Calculated properties

| compound | system | functional | remark | result |
|---|---|---|---|---|
| clean InP(111)A-2×2 | neutral Zn atom on In's site, 1.80 nm² cell | rev-vdW-DF2//r2SCAN+rVV10 | r2SCAN+rVV10 missed its lab check; a carrier lies partly on the slab's underside | segregation energy from the fifth atomic layer to the top atomic layer (negative if favourable) -0.01 eV; segregation energy from the fifth to the third atomic layer (negative if favorable) -0.02 eV |
| cleavage of adsorbed N₂O to adsorbed NO plus adsorbed N on Mo(110) precovered to 1.1 PhMe per nm² | supercell area of 1.75 nm² | optB88-vdW//rev-vdW-DF2 | the same calculation in rev-vdW-DF2 missed its lab check on clean surfaces' barriers; the clean surface's cell may differ in width; the clean surface's value is doubtful; the top lies below the separated reactants or products | transition-state energy relative to that on the clean surface, both referenced to the gas phase 0.00 eV |
| corundum (alumina) | Tc dopant on an Al site, +2 charge state, S = 1, near-C1 symmetry | PBEsol on HSE06 geometries | - | summed spin population Σρ(Al) 0.06 electrons; summed spin population Σρ(O) 0.52 electrons; summed spin population Σρ(Tc) 1.42 electrons |
| amorphous SiO₂ surface with 4.1 fluorine atoms per square nanometer | etch step (*O)3SiF + FNO(g) → (*O)2SiF2 + *ONO (FNO breaking the Si-O back bond), Si center, neighbors before reaction F (1.56 Å), O (1.61 Å), O (1.62 Å) and O (1.64 Å), scission of the 1.64 Å bond, 1.45 nm² cell | transition-state theory on HSE06-D3(BJ)//r2SCAN+rVV10 | r2SCAN+rVV10 missed its lab check on barriers; a lower path may exist; one patch of a glass that a learned potential made; one site of one small amorphous model; the surface is metastable, as it has a lower form | decadic logarithm of the barrier-crossing frequency per vacant site in s⁻¹ from the gas at 1 Torr and 25 °C -8.8; decadic logarithm of the barrier-crossing frequency per vacant site in s⁻¹ from the gas at 1 Torr and 250 °C -4.5; decadic logarithm of the barrier-crossing frequency per vacant site in s⁻¹ from the gas at 1 Torr and 600 °C -2.0; base-10 logarithm of the first-order rate constant in s⁻¹ for reaction of the adsorbed reactant at 25 °C -0.3; base-10 logarithm of the first-order rate constant in s⁻¹ for reaction of the adsorbed reactant at 250 °C 5.1 |